According to DFT-PBEsol, the (10-10) surface of Mg5Pb (P-62m) (9.6 Å film) (remark: doubtful) has a density of states N(E) averaged over approximately E_F ± 0.2 eV of 0.463 states/eV per atom.
According to DFT-PBE, a (0001)-oriented slab of Zr (zirconium) (ca. 8 Å thick, outermost zirconium exchanged for tantalum) has a density of states N(E) averaged over approximately E_F ± 0.2 eV of 1.636 states/eV per atom.
At the DFT-r2SCAN level, a (010)-oriented slab of Sn2CuAu (film thickness ca. 11 Å, {0001} surface in the underlying hexagonal setting, Si substitution at the outermost Sn positions) shows a density of states N(E) averaged over approximately E_F ± 0.2 eV of 0.462 states/eV per atom.
According to DFT-PBE, the CoFeB2(100) surface (Pmn21) (7.5 Å thick layer) has a density of states N(E) averaged over approximately E_F ± 0.2 eV of 0.607 states/eV per atom, an electron spin polarization in an energy window around E_F of -47.35 % and a maximum local spin moment of 1.972 μ_B.
According to DFT (LDA), a (100)-oriented slab of MnP (manganese monophosphide) (ca. 8 Å thick, outermost phosphorus exchanged for tellurium) has a density of states N(E) averaged over approximately E_F ± 0.2 eV of 0.867 states/eV per atom, an electron spin polarization in an energy window around E_F of -21.70 % and a maximum local spin moment of 2.376 μ_B.
According to DFT-PBEsol, Ag2Li (P-3m1) has a density of states N(E) averaged over approximately E_F ± 0.2 eV of 0.272 states/eV per atom, an avg. Fermi velocity v_F of 11.21 10⁵ m/s, a polycrystalline shear modulus in the Voigt-Reuss-Hill approximation of 26.56 GPa, an aggregate Young's modulus Y (VRH) of 71.26 GPa, an elastic stiffness constant C11 of 137.1 GPa and an elastic stiffness constant C12 of 65.06 GPa.
According to RPBE, the Ni3Fe4(110) surface (C2/m) (11.8 Å thick layer) has a density of states N(E) averaged over approximately E_F ± 0.2 eV of 0.959 states/eV per atom, an electron spin polarization in an energy window around E_F of -66.46 % and a maximum local spin moment of 2.827 μ_B.
At the DFT-PBEsol level, the orthorhombic nickel monogermanide(001) surface (Pnma) (8.6 Å thick layer) shows a density of states N(E) averaged over approximately E_F ± 0.2 eV of 0.486 states/eV per atom.
At the DFT-r2SCAN level, CoFe4 (C2/c) shows a density of states N(E) averaged over approximately E_F ± 0.2 eV of 1.261 states/eV per atom.
According to PBE+D3(BJ), a sheet of WReSe4 (Cm) (2 layers) has a density of states N(E) averaged over approximately E_F ± 0.2 eV of 0.398 states/eV per atom.
According to DFT-PBEsol, the oP10-chromium tetraboride(010) surface (5.4 Å thick layer) has a density of states N(E) averaged over approximately E_F ± 0.2 eV of 0.341 states/eV per atom.
At the DFT (LDA) level, the fcc technetium(001) surface (11.6 Å thick layer) shows a density of states N(E) averaged over approximately E_F ± 0.2 eV of 1.223 states/eV per atom.
According to PBEsol+SOC, a (001)-oriented slab of Au2Sc (around 13 Å in thickness) has a density of states N(E) averaged over approximately E_F ± 0.2 eV of 0.565 states/eV per atom.
At the LDA (VWN) level, cubic zirconium mononitride shows a density of states N(E) averaged over approximately E_F ± 0.2 eV of 0.338 states/eV per atom and an avg. Fermi velocity v_F of 10.11 10⁵ m/s.
According to DFT-PBEsol, CoIrSi4 (R-3m) has a density of states N(E) averaged over approximately E_F ± 0.2 eV of 0.337 states/eV per atom.
At the MS2 level, MoTaS2Se2 (Cm) shows a density of states N(E) averaged over approximately E_F ± 0.2 eV of 0.468 states/eV per atom.